gaseous SiH2F⁻, singlet, anion of: fluorosilyl radical | ωB97X-D3(BJ) | Si–H interatomic distance (central atom to ligand): 1.551 Å | Si–F distance: 1.704 Å | F–Si–H valence angle: 98 deg | angle subtended at Si by two H atoms: 93 deg